Computed values

Calculations on the reaction O-H* + Hf(NMe2)4 → O-Hf(NMe2)3* + HNMe2 (Hf(NMe2)4 = tetrakis(dimethylamido)hafnium) at a full inhibitor layer of acetylacetone (enol) (bound by Hacac + OH* → C5H7O2* + H2O; 3.6 per nm²), less one molecule per cell, on a-Al2O3 (7.2 OH/nm²) (A = 1.11 nm² per cell) with r²SCAN+rVV10 (remark: not checked against measurements; one patch of a glass that a learned potential made; the slab has a lower form) yield a reaction energy before product desorption, relative to the separated reactants of 0.18 eV.
With PBEsol + Landauer transport, we obtain for the Σ17 (223)[1-10] symmetric tilt grain boundary in rock-salt ZrN (remark: the same calculation in r2SCAN missed its lab check on pure metals' clean boundaries) an AR of 2.61 fΩ m², an average electron reflection coefficient of 75.1 % and an areal Landauer conductance of 0.2883 ×10¹⁵ S/m².